First-principles data

hexagonal Ti<sub>3</sub>Pd<sub>3</sub>Ge<sub>2</sub>Si(10-10) surface (P-62m, no. 189), 5.7 Å film
functional: r²SCAN
electronic DOS in a window of about ±0.2 eV centered on the Fermi energy: 1.030 states/eV per atom

Mn5Fe2Ni3 (Cmmm), (110) surface, 4.6 Å film
functional: PBEsol
remark: doubtful
electronic DOS in a window of about ±0.2 eV centered on the Fermi energy: 0.923 states/eV per atom
spin polarisation of the electronic states near the Fermi level: 6.25 %
largest local spin magnetic moment μ<sub>spin</sub>: 3.618 μ_B

NbWMo, (110) film, about 8 Å thick ({10-10} on the underlying hexagonal axes), with Al for the outermost W
functional: optB88-vdW
electronic DOS in a window of about ±0.2 eV centered on the Fermi energy: 0.844 states/eV per atom

Sc2Sb (P4/nmm), (101) surface, 3.7 Å film
functional: r2SCAN+SOC
electronic DOS in a window of about ±0.2 eV centered on the Fermi energy: 1.739 states/eV per atom

Mg<sub>5</sub>In<sub>2</sub>Sn<sub>2</sub>, film, in (001) orientation,, about 12 Å thick (on the ordered crystal's own axes), with Cd for the outermost In
functional: HSE06
remark: doubtful
electronic DOS in a window of about ±0.2 eV centered on the Fermi energy: 0.268 states/eV per atom

orthorhombic SrCaAg<sub>3</sub>(010) surface (Cmcm, no. 63), 13.9 Å film
functional: HSE06
electronic DOS in a window of about ±0.2 eV centered on the Fermi energy: 0.473 states/eV per atom

Ti3Rh2Pt2 (C2/m), (001) surface, 6.3 Å film
functional: BLYP
electronic DOS in a window of about ±0.2 eV centered on the Fermi energy: 0.839 states/eV per atom

rhombohedral AgCu<sub>3</sub>Al<sub>3</sub>(11-20) surface (R3m, no. 160), 4.1 Å film
functional: HSE06
remark: doubtful: the cells may differ in a second way, such as a distortion that only some of them made, so their differences needn't come from the stated change
electronic DOS in a window of about ±0.2 eV centered on the Fermi energy: 0.272 states/eV per atom

MgLaPd<sub>2</sub>Ge<sub>2</sub>, film, in (10-10) orientation,, about 8 Å thick (on the ordered crystal's own axes), with Ni for the outermost Pd
functional: r²SCAN
electronic DOS in a window of about ±0.2 eV centered on the Fermi energy: 0.492 states/eV per atom

monoclinic Au<sub>3</sub>InGaSb(001) surface (P2<sub>1</sub>/m, no. 11), 8.1 Å film
functional: HSE06
electronic DOS in a window of about ±0.2 eV centered on the Fermi energy: 0.256 states/eV per atom

tetragonal ordered Hf<sub>0.75</sub>Zr<sub>0.25</sub>C(110) surface (P4/mmm, no. 123), 11.6 Å film
functional: r²SCAN
electronic DOS in a window of about ±0.2 eV centered on the Fermi energy: 0.155 states/eV per atom

tetragonal RuIr<sub>2</sub>NiAl<sub>4</sub>(110) surface (P4mm, no. 99), 8.4 Å film
functional: r²SCAN
electronic DOS in a window of about ±0.2 eV centered on the Fermi energy: 0.435 states/eV per atom

tetragonal Ag<sub>4</sub>SnSb (P4/mmm, no. 123)
functional: r2SCAN+D3(BJ)
electronic DOS in a window of about ±0.2 eV centered on the Fermi energy: 0.341 states/eV per atom

hexagonal LaAuSi(11-20) surface (P-6m2, no. 187), 6.5 Å film
functional: PBEsol
electronic DOS in a window of about ±0.2 eV centered on the Fermi energy: 0.651 states/eV per atom

Y2C (Fd-3m), (001) surface, 10.2 Å film
functional: PBEsol
electronic DOS in a window of about ±0.2 eV centered on the Fermi energy: 0.881 states/eV per atom

tetragonal La<sub>2</sub>RuZn<sub>4</sub>(100) surface (P4/nmm, no. 129), 3.5 Å film
functional: PBEsol
electronic DOS in a window of about ±0.2 eV centered on the Fermi energy: 0.790 states/eV per atom

cubic Nb<sub>4</sub>InTe<sub>4</sub>Se<sub>4</sub>(001) surface (F-43m, no. 216), 5.5 Å film
functional: HSE06
electronic DOS in a window of about ±0.2 eV centered on the Fermi energy: 0.785 states/eV per atom

ε-Ni<sub>3</sub>N
functional: PBEsol
electronic DOS in a window of about ±0.2 eV centered on the Fermi energy: 0.597 states/eV per atom

orthorhombic Ti<sub>3</sub>MoCo<sub>2</sub>Si<sub>3</sub>(010) surface (Amm2, no. 38), 10.7 Å film
functional: optPBE-vdW
electronic DOS in a window of about ±0.2 eV centered on the Fermi energy: 0.817 states/eV per atom

TiPdNiAu, film, in (100) orientation,, about 8 Å thick
functional: PBEsol
electronic DOS in a window of about ±0.2 eV centered on the Fermi energy: 0.933 states/eV per atom

tetragonal Ca<sub>5</sub>Ag<sub>4</sub>Zn(101) surface (P4/mmm, no. 123), 7.2 Å film
functional: PBEsol
electronic DOS in a window of about ±0.2 eV centered on the Fermi energy: 0.626 states/eV per atom

tetragonal ordered Hf<sub>0.8</sub>Zr<sub>0.2</sub>Co(110) surface (P4/mmm, no. 123), 8.8 Å film
functional: r²SCAN
electronic DOS in a window of about ±0.2 eV centered on the Fermi energy: 0.628 states/eV per atom
spin polarisation of the electronic states near the Fermi level: 5.12 %
largest local spin magnetic moment μ<sub>spin</sub>: 1.402 μ_B

Rh2WO6 (P42/mnm), (001) surface, 13.5 Å film
functional: PBEsol
electronic DOS in a window of about ±0.2 eV centered on the Fermi energy: 0.494 states/eV per atom

AuSb (Fm-3m), (110) surface, 10.0 Å film
functional: HSE06
electronic DOS in a window of about ±0.2 eV centered on the Fermi energy: 0.559 states/eV per atom

tetragonal Co<sub>2</sub>Pd<sub>2</sub>Ni (I4mm, no. 107)
functional: PBEsol
electronic DOS in a window of about ±0.2 eV centered on the Fermi energy: 1.089 states/eV per atom
spin polarisation of the electronic states near the Fermi level: -64.77 %
modulus of rigidity (Hill average): 93.22 GPa
polycrystalline Young's modulus (Hill): 245.0 GPa
C<sub>11</sub>: 379.8 GPa
C<sub>12</sub>: 107.7 GPa

tetragonal Sc<sub>2</sub>RuPd (P4/mmm, no. 123)
functional: PBEsol
electronic DOS in a window of about ±0.2 eV centered on the Fermi energy: 0.307 states/eV per atom
mean Fermi velocity ⟨v<sub>F</sub>⟩: 4.955 10⁵ m/s
modulus of rigidity (Hill average): 62.64 GPa
polycrystalline Young's modulus (Hill): 163.8 GPa
C<sub>11</sub>: 245.7 GPa
C<sub>12</sub>: 92.47 GPa

orthorhombic CrAl (Imma, no. 74)
functional: PBEsol+SOC
electronic DOS in a window of about ±0.2 eV centered on the Fermi energy: 0.823 states/eV per atom

rhombohedral BaAgZn<sub>2</sub> (R-3m, no. 166)
functional: rev-vdW-DF2
electronic DOS in a window of about ±0.2 eV centered on the Fermi energy: 0.692 states/eV per atom
mean Fermi velocity ⟨v<sub>F</sub>⟩: 5.054 10⁵ m/s

SmNi2Si2 (I4/mmm)
functional: r²SCAN
electronic DOS in a window of about ±0.2 eV centered on the Fermi energy: 1.396 states/eV per atom
spin polarisation of the electronic states near the Fermi level: 43.94 %
largest local spin magnetic moment μ<sub>spin</sub>: 5.223 μ_B

rhombohedral BaRh<sub>2</sub>In(11-20) surface (R-3m, no. 166), 4.6 Å film
functional: vdW-DF-C09
electronic DOS in a window of about ±0.2 eV centered on the Fermi energy: 1.078 states/eV per atom

tetragonal SrRuAgP(100) surface (P4/nmm, no. 129), 4.0 Å film
functional: mBEEF
electronic DOS in a window of about ±0.2 eV centered on the Fermi energy: 0.495 states/eV per atom

trigonal SrAl<sub>2</sub>H<sub>2</sub>(11-20) surface (P-3m1, no. 164), 6.8 Å film
functional: vdW-DF-C09
electronic DOS in a window of about ±0.2 eV centered on the Fermi energy: 0.515 states/eV per atom